DFT results

Calculations on neutral V_{K} in orthorhombic KLiWO4·H2O (space group Pbca) (μ_K at the K-rich limit) with r2SCAN yield a ΔE_f of 6.18 eV. Calculations on neutral V_{Sr} in hexagonal SrCo2Al9 (space group P6/mmm) (μ_Sr at the Sr-rich limit) with r2SCAN yield a ΔE_f of 2.71 eV. With r2SCAN, we obtain for neutral V_{Al} in Nb2AlC MAX phase (space group P63/mmc) (μ_Al at the Al-rich limit) a ΔE_f of 3.25 eV. With r2SCAN+U, we obtain for neutral Va_{O} in triclinic BaV13O18 (space group P1) (1a site (0.41, 0.46, 0.78), O-rich conditions) a ΔE_f of 5.61 eV. With r2SCAN, we obtain for neutral V_{Ti} in hexagonal TiRuP (space group P-62m) (μ_Ti at the Ti-rich limit) a ΔE_f of 2.46 eV. With r2SCAN, we obtain for neutral V_{Sr} in tetragonal SrMg3SiN4 (space group I41/a) (μ_Sr at the Sr-rich limit) a ΔE_f of 5.27 eV. With r2SCAN+rVV10, we obtain for neutral V_{Ba} in tetragonal BaSe3 (space group P-421m) (μ_Ba at the Ba-rich limit) a ΔE_f of 6.94 eV. With r2SCAN, we obtain for a neutral Mg vacancy in MgAg2Zn (space group Fm-3m) (Mg-rich) a ΔE_f of 0.48 eV. With r2SCAN, we obtain for neutral V_{Pt} in tetragonal ErPt2Si2 (space group P4/nmm) (2a site (0.75, 0.25, 0), Pt-rich conditions) a ΔE_f of 1.80 eV. With r2SCAN, we obtain for neutral V_{Mo} in rhombohedral Ba3Mo2O9 (space group R-3c) (μ_Mo at the Mo-rich limit) a ΔE_f of 11.84 eV. With r2SCAN, we obtain for neutral Va_{V} in orthorhombic Zn3V2O8 (space group Cmce) (μ_V at the V-rich limit) a ΔE_f of 11.92 eV. Calculations on neutral V_{Zn} in tetragonal ZnMn2O4 (space group I41/amd) (μ_Zn at the Zn-rich limit) with r2SCAN+U yield a ΔE_f of 3.84 eV. Calculations on neutral V_{La} in KSbO3-type La3Ir3O11 (4b position, fractional coordinates (0, 0, 0), lanthanum-rich conditions) with r2SCAN yield a ΔE_f of 10.57 eV. With r2SCAN, we obtain for a neutral Se vacancy in CaSeO4 (space group Cmce) (Se-rich) a ΔE_f of 6.47 eV. With r2SCAN, we obtain for a neutral Ag vacancy in B11 TiAg (space group P4/nmm) (Ag-rich) a ΔE_f of 1.18 eV. With r2SCAN, we obtain for neutral V_{O} in orthorhombic Gd7YO12 (space group I212121) (8d site (0.1, 0.14, 0.37), O-rich conditions) a ΔE_f of 6.79 eV. Calculations on neutral V_{O} in triclinic C14H13N5OZn (space group P-1) (μ_O at the O-rich limit) with r2SCAN+rVV10 yield a ΔE_f of 3.81 eV. Calculations on a neutral O vacancy in BaBi2O4 (space group C2/m) (site 4i at 0.2 0 0.84, O-rich) with r2SCAN+rVV10 yield a ΔE_f of 3.64 eV. Calculations on neutral V_{P} in monoclinic BaIn2(P2O7)2 (space group C2/c) (Wyckoff position 8f (0.22, 0.04, 0.3), in the P-rich limit) with r2SCAN yield a ΔE_f of 11.24 eV. Calculations on neutral V_{P} in orthorhombic MnCoP (space group Pnma) (μ_P at the P-rich limit) with r2SCAN yield a ΔE_f of 3.60 eV. With r2SCAN+rVV10, we obtain for neutral V_{Bi} in anti-Th3P4-type La4Bi3 (μ_Bi at the Bi-rich limit) a ΔE_f of 3.84 eV. With r2SCAN, we obtain for a neutral Sn vacancy in RhSn (space group P213) (Sn-rich) a ΔE_f of 2.39 eV. With r2SCAN, we obtain for neutral V_{Nb} in hexagonal Nb3S4 (space group P63/m) (μ_Nb at the Nb-rich limit) a ΔE_f of 2.35 eV. Calculations on neutral V_{Y} in cubic CaY2O4 (space group Fd-3m) (μ_Y at the Y-rich limit) with r2SCAN yield a ΔE_f of 13.91 eV.